Calculated properties

| formula | symmetry | system | functional | remark | soft-phonon-limited theoretical strength (true stress) [GPa] | tensile ε_eng at instability onset [%] |
|---|---|---|---|---|---|---|
| cubic RuAl | Pm-3m, no. 221 | [210] tensile deformation with full transverse and shear relaxation | DFT (r2SCAN) | not checked against measurements; approximate; only a few wavevectors were tested | 29.7 | 16.6 |